DFT results

We ran transition-state theory on ωB97M-V//r²SCAN+rVV10 on (cyclopentadienyl)tris(dimethylamido)hafnium adsorbed on a full inhibitor layer of trimethoxy(phenyl)silane (bound by SiPh(OMe)3 + H* → SiC8H11O2* + CH4O; 2.5 per nm²) on amorphous HfO₂ with 6.7 OH per 100 Å² of surface (1.19 nm² periodic slab, gas held at 10 Pa) (remark: not checked against measurements; one patch of a glass that a learned potential made; with estimated vibrations) and found that its lg θ_eq for molecular adsorption at 250 °C, with no reactions considered is -7.3.
When tetrakis(dimethylamido)hafnium adsorbed on a full inhibitor layer of (3-aminopropyl)triethoxysilane (bound by APTES → SiC9H22NO3* + H*; 1.7 per nm²), less one molecule per cell, on amorphous Si3N4 with 4.3 NH2 and 4.3 NH per nm² (1.16 nm² cell, gas at 10 Pa) is calculated with transition-state theory on optB88-vdW//r²SCAN+rVV10 (remark: not checked against measurements; one patch of a glass that a learned potential made; the slab has a lower form; with estimated vibrations), the lg θ_eq for molecular adsorption at 250 °C, with no reactions considered is -10.0.
When SiH2I2 adsorbed on a full inhibitor layer of (dimethylamino)trimethylsilane (bound by SiMe3(NMe2) + H* → SiC3H9* + C2H7N; 2.8 per nm²) on amorphous SiO₂ with 4.1 OH per 100 Å² of surface (1.45 nm² periodic slab, gas held at 10 Pa) is calculated with transition-state theory on ωB97M-V//r²SCAN+rVV10 (remark: not checked against measurements; one patch of a glass that a learned potential made; the slab has a lower form; with estimated vibrations), the lg θ_eq for molecular adsorption at 400 °C, with no reactions considered is -10.1.
When tetrakis(dimethylamido)hafnium adsorbed on a full inhibitor layer of benzenethiol (bound by PhSH → C6H5S* + ½ H2; 2.0 per nm²), less one molecule per cell, on clean W(110) (1.48 nm² periodic slab, gas held at 10 Pa) is calculated with transition-state theory on r²SCAN+rVV10 (remark: not checked against measurements; with estimated vibrations), the lg θ_eq for molecular adsorption at 250 °C, with no reactions considered is 0.0.
When bis(ethylcyclopentadienyl)ruthenium adsorbed on a full inhibitor layer of p-toluidine (bound by toluidine → C7H8N* + ½ H2; 1.9 per nm²), less one molecule per cell, on bare Ru(0001) (1.57 nm² cell, gas at 10 Pa) is calculated with transition-state theory on r²SCAN+rVV10 (remark: not checked against measurements; with estimated vibrations), the lg θ_eq for molecular adsorption at 250 °C, with no reactions considered is 0.0.
When H2 adsorbed on amorphous Al2O3 with 7.2 OH per nm², carrying the product of O-H* + RuCp2 → O-Ru(C5H5)* + CpH (1.11 nm² cell, gas at 10 Pa) is calculated with transition-state theory on rev-vdW-DF2//r²SCAN+rVV10 (remark: not checked against measurements; a bond of the adsorbed molecule is much longer than in the gas; one patch of a glass that a learned potential made; the slab has a lower form), the lg θ_eq for molecular adsorption at 250 °C, with no reactions considered is -10.0.
When H2 adsorbed on AlN(0001) with every outermost Al atom capped by NH₂ or NH₃ in a 3:1 ratio, after MoOF₄ reacts at N-H* to give N-MoOF₃* and HF (1.00 nm² periodic slab, gas held at 10 Pa) is calculated with transition-state theory on r²SCAN+rVV10 (remark: not checked against measurements; the polar slab has an unscreened field; the precursor's own reaction is doubtful; the reference surface relaxed to a lower form), the lg θ_eq for molecular adsorption at 250 °C, with no reactions considered is -7.6.
We ran transition-state theory on HSE06-D3(BJ)//r²SCAN+rVV10 on H2 adsorbed on Cu2O(100) with 5.6 bridging OH per nm² (a model of copper's native oxide), carrying the product of O-H* + CoCp2 → O-Co(C5H5)* + CpH (1.43 nm² periodic slab, gas held at 10 Pa) (remark: not checked against measurements; a bond of the adsorbed molecule is much longer than in the gas; the precursor's own reaction is doubtful) and found that its lg θ_eq for molecular adsorption at 250 °C, with no reactions considered is -15.3.
When H2O adsorbed on a full inhibitor layer of (dimethylamino)dimethyl(octyl)silane (bound by SiMe2(nOct)(NMe2) → SiC12H28N* + ½ H2; 1.3 per nm²) on bare Cu(111) (1.48 nm² cell, gas at 10 Pa) is calculated with transition-state theory on optB88-vdW//r²SCAN+rVV10 (remark: r2SCAN+rVV10 missed its lab check on layers' densities and losses), the lg θ_eq for molecular adsorption at 250 °C, with no reactions considered is -7.4.
When tricarbonyl(trimethylenemethane)ruthenium adsorbed on a full inhibitor layer of 1,3-dimethylimidazol-2-ylidene (bound by IMe → C5H7N2* + ½ H2; 3.4 per nm²), less one molecule per cell, on bare TiN(100) (1.78 nm² cell, gas at 10 Pa) is calculated with transition-state theory on r²SCAN+rVV10 (remark: not checked against measurements; with estimated vibrations), the lg θ_eq for molecular adsorption at 250 °C, with no reactions considered is -6.5.
We ran transition-state theory on rev-vdW-DF2//r²SCAN+rVV10 on RuO4 adsorbed on 4H-SiC(0001) surface with each outermost Si atom capped by a single H (0.98 nm² periodic slab, gas held at 10 Pa) (remark: not checked against measurements; on the hexagonally stacked one of this polytype's two terraces) and found that its lg θ_eq for molecular adsorption at 250 °C, with no reactions considered is -9.3.
When H2 adsorbed on amorphous MoO3 with 4.1 OH per nm² (a model of molybdenum's native oxide), carrying the product of O-H* + MoO2(acac)2 → O-MoO2(acac)* + Hacac (1.46 nm² periodic slab, gas held at 10 Pa) is calculated with transition-state theory on rev-vdW-DF2//r²SCAN+rVV10 (remark: not checked against measurements; one patch of a glass that a learned potential made; the precursor's own reaction is doubtful), the lg θ_eq for molecular adsorption at 250 °C, with no reactions considered is -7.1.
We ran transition-state theory on optB88-vdW//r²SCAN+rVV10 on tetrakis(dimethylamido)hafnium adsorbed on a full inhibitor layer of butanethiol (bound by BuSH + OH* → C4H9S* + H2O; 5.5 per nm²) on hydroxylated wurtzite ZnO(0001), with 5.6 bridging OH per nm² (1.44 nm² cell, gas at 10 Pa) (remark: not checked against measurements; the polar slab has an unscreened field; with estimated vibrations) and found that its lg θ_eq for molecular adsorption at 250 °C, with no reactions considered is -8.8.
When MoF6 adsorbed on Mo(110), with half a layer of O in threefold hollows (2×1) (1.12 nm² cell, gas at 10 Pa) is calculated with transition-state theory on rev-vdW-DF2//r²SCAN+rVV10 (remark: not checked against measurements; includes a rearrangement of the surface), the lg θ_eq for molecular adsorption at 250 °C, with no reactions considered is 0.0.
When MoO2Cl2 adsorbed on a full inhibitor layer of 3-hexyne (bound by hexyne + H* → C6H11*; 2.8 per nm²) on wurtzite CoO(0001) with 5.7 bridging OH per nm² (a model of cobalt's native oxide) (1.40 nm² cell, gas at 10 Pa) is calculated with transition-state theory on rev-vdW-DF2//r²SCAN+rVV10 (remark: not checked against measurements; this method nearly closes the oxide's gap; with estimated vibrations), the lg θ_eq for molecular adsorption at 400 °C, with no reactions considered is -9.7.
When MoOCl4 adsorbed on Si₀.₅Ge₀.₅(100) whose mixed Si-Ge dimers bear OH on Si and H on Ge, on alternating sides of the row (1.22 nm² periodic slab, gas held at 10 Pa) is calculated with transition-state theory on rev-vdW-DF2//r²SCAN+rVV10 (remark: not checked against measurements; an electron probably moves on adsorption; one random arrangement of the alloy), the lg θ_eq for molecular adsorption at 250 °C, with no reactions considered is 0.0.